DFT results

1. bare W(110), reaction MoCp2H2 → MoH(C5H5)2* + H* (MoCp2H2 = bis(cyclopentadienyl)dihydridomolybdenum) at a full inhibitor layer of aniline (bound by aniline → C6H6N* + ½ H2; 2.7 per nm²), less one molecule per cell,, 1.48 nm² cell, gas at 10 Pa: transition-state theory on r2SCAN+rVV10 (remark: not checked against measurements; from a constrained structure, not a true saddle; with estimated vibrations) Arrhenius activation energy at 250 °C, relative to the adsorbed state 0.21 eV, log10 A (s⁻¹), reaction from the adsorbed state, 250 °C 13.1, log k (base 10, k in s⁻¹) for the surface reaction from the adsorbed state at 250 °C 11.1, log10 of the reaction probability per impingement at T = 250 °C 0.0